DFT results

Formula & Space group & Functional & Remark & Highest optical phonon frequency at Γ [1/cm] \\
\hline
orthorhombic Al$_2$ZrO$_5$ & Cmcm, #63 & MACE-MPA-0 (machine-learned potential) & without LO-TO splitting & 816 \\